1. Ta₃Nb₂Te₄ in Cm: HSE12s (remark: doubtful: the cell and its end members may not have kept one structure) enthalpy of mixing ΔH_mix from the I4/m end members Nb₅Te₄ and Ta₅Te₄ 14.53 meV per atom